First-principles data

compound & space group & theory & interband ε2 averaged over 800–2500 nm \\
\hline
ZrOsP & Pnma & r2SCAN & 17 \\
HfZn12 & I4/mmm & r2SCAN & 35 \\
Y6BiP3Se2 & C2/m & r2SCAN & 3.0 \\
Pd8ZnBi2 & C2/m & r2SCAN & 47 \\